A C atom (bonded to 3 H and C; one of 2 alike) of intact adsorbed AlMe2(OiPr) on dried a-SiO2 slab with a free OH coverage of 1.4 nm⁻² and strained Si exposed at the surface (coverage = 0.69/nm2) was studied in r2SCAN ΔSCF on r2SCAN+rVV10 geometries (remark: its lab check passed, but had no case like this; one small patch, and a learned potential made the glass; the surface is metastable, as it has a lower form; at best metastable, as a reacted form is lower), where its EB(C 1s) (adsorbate-free surface E_vac = 0, calibrated to one experimental line) equals 290.89 eV.
Within RPBE ΔSCF on r2SCAN+rVV10 geometries, a C atom (in C11H13Hf; bonded to H, 2 C and Hf; one of 10 alike) of reacted HfCp2Me2 (split into C11H13Hf (on O) and CH3 (on Ru)) on (2×2)-O_hcp/Ru(0001) at θ_O = 0.25 (coverage = 0.99/nm2) (remark: its lab check passed, but had no case like this; other products may be lower) is found to have a C 1s binding energy (referenced to the Fermi level, calibrated to one measured line) of 284.69 eV.